Calculated properties

At the r2SCAN level, Ca2Pd3Al in R-3m shows a minimum optical phonon frequency ω_min at the Γ point (imaginary modes negative) of 87.21 cm⁻¹. According to HSE06, BaSr2NiO4 in C2/c (at 5 GPa) has a minimum optical phonon frequency ω_min at the Γ point (imaginary modes negative) of -466.9 cm⁻¹. According to PBEsol, SrIrZn2 in R3m, No. 160 (-4.5% biaxial strain in the (0001) plane, other dimensions held) has a minimum optical phonon frequency ω_min at the Γ point (imaginary modes negative) of 39.91 cm⁻¹. At the r2SCAN level, AuReO4 in I-4, No. 82 (remark: doubtful: it relaxed to a cell whose proportions differ from the given one's by over 8%) shows a minimum optical phonon frequency ω_min at the Γ point (imaginary modes negative) of -71.98 cm⁻¹. At the HSE06 level, Ti6Zn2C in P-62m, No. 189 shows a minimum optical phonon frequency ω_min at the Γ point (imaginary modes negative) of 85.61 cm⁻¹. At the MACE-MPA-0 (machine-learned potential) level, Ba3Ca2Bi2O2 in P-4m2, No. 115 shows a minimum optical phonon frequency ω_min at the Γ point (imaginary modes negative) of -172.5 cm⁻¹. At the r2SCAN level, LaBiO3 in R-3 shows a minimum optical phonon frequency ω_min at the Γ point (imaginary modes negative) of 92.29 cm⁻¹, an average lattice thermal conductivity at 300 K of 2.114 W/(m·K), a lattice contribution to the thermal conductivity normal to the c axis at 300 K of 2.201 W/(m·K), a c-axis component of the lattice thermal conductivity tensor at 300 K of 1.940 W/(m·K) and a lattice thermal conductivity (κ_xx + κ_yy + κ_zz)/3 at 300 K with one isotope per element of 2.114 W/(m·K). According to PBEsol, TaNbAsSb in Pmm2, No. 25 has a minimum optical phonon frequency ω_min at the Γ point (imaginary modes negative) of 54.32 cm⁻¹. According to HSE06, NiAuAl2 in R3m has a minimum optical phonon frequency ω_min at the Γ point (imaginary modes negative) of 68.39 cm⁻¹. At the SevenNet-l3i5 (machine-learned potential) level, Co2SiGe2 in P-3m1 (on the lattice of Co2GaGe2) shows a minimum optical phonon frequency ω_min at the Γ point (imaginary modes negative) of 52.13 cm⁻¹. According to SOGGA, rock-salt chromium monocarbide (-1.6% biaxial strain in the (110) plane) has a minimum optical phonon frequency ω_min at the Γ point (imaginary modes negative) of 490.8 cm⁻¹. According to HSE06+D3(BJ), AuAsTe in Cm, No. 8 has a minimum optical phonon frequency ω_min at the Γ point (imaginary modes negative) of 52.15 cm⁻¹.